compound  space group  method  result
Ce3WO6Cl3  P63/m  r2SCAN+U  valence-band separation Ev1 − Ev2 within the VBM spin channel 0.00 eV; depth of the opposite-spin valence-band top below the VBM 2.26 eV
GaNb₂  P4₂/mnm  r2SCAN meta-GGA  per-atom electron population of the occupied Nb(4d) states 4.2; niobium 4d band centre (filled states only, Fermi level at zero) -1.98 eV; per-atom electron population of the occupied Ga(4s) states 1.0; gallium 4s band centre (filled states only, Fermi level at zero) -7.15 eV; per-atom electron population of the occupied Ga(4p) states 2.3; gallium 4p band centre (filled states only, Fermi level at zero) -3.11 eV
MoInBiO₆  P3̄1c  r2SCAN meta-GGA  DOS effective mass md* of the conduction band 1.4 mₑ; conduction-band effective DOS at 300 K 4.1e+19 per cm³; energy separation to the next conduction band 0.60 eV; effective mass of holes 0.56 mₑ; hole density-of-states effective mass 0.54 mₑ; effective density of states for holes at T = 300 K 1e+19 per cm³
Ir₄Ru₄Fe  I4/mmm  r2SCAN meta-GGA  enthalpy of formation 0.00 eV/atom